Calculated properties

## LaSr₃ [#187]
DFT (r2SCAN) results
magnetic moment per atom: 0.25 μB/atom